Simulation summary

YMgInS4 (Imma), at 300 K by DFT (r2SCAN) -> phonon frequency below which 50% of the heat is carried for a grain size of 100 nm 58 cm⁻¹, phonon frequency below which 90% of the heat is carried for a grain size of 100 nm 152 cm⁻¹
Ca₃BCNCl₂ (Pnma), absolute temperature 300 K by DFT (r2SCAN) -> phonon frequency below which 50% of the heat is carried for a grain size of 100 nm 94 cm⁻¹, phonon frequency below which 90% of the heat is carried for a grain size of 100 nm 233 cm⁻¹
Pt₂SnO₆ (C2/m), absolute temperature 600 K by r²SCAN+rVV10 -> phonon frequency below which 50% of the heat is carried for a grain size of 100 nm 136 cm⁻¹, phonon frequency below which 90% of the heat is carried for a grain size of 100 nm 229 cm⁻¹
CaRh2O4 (Fd-3m), at 600 K by DFT (r2SCAN) -> phonon frequency below which 50% of the heat is carried for a grain size of 100 nm 93 cm⁻¹, phonon frequency below which 90% of the heat is carried for a grain size of 100 nm 248 cm⁻¹